Simulation summary

| Compound | Space group | Functional | Remark | Highest zone-center phonon frequency [cm-1] |
|---|---|---|---|---|
| Ba2MgInZn2Ga4 | C222 | DFT-HSE06 | without LO-TO splitting | 234 |